Computed values

- Ba$_2$Ag$_4$InSi$_3$ in P$\bar{4}$m2, no. 115: r2SCAN lattice constant a 4.573 Å, lattice constant c 11.02 Å, density 6.522 g/cm³, mean distance to the nearest neighbour 2.822 Å
- TiPd2 in I4/mmm, +3% uniaxial strain along [100], other dimensions held: MACE-MPA-0 (machine-learned potential) energy relative to the unstrained cell 7.002 meV/atom, uniaxial stress, positive in tension 4.720 GPa